Mn2SnSeS3 (Amm2) by HSE06 → theoretical VBM–CBM gap 1.03 eV
SrCaIBr3 (#14) by HSE06 → theoretical VBM–CBM gap 5.06 eV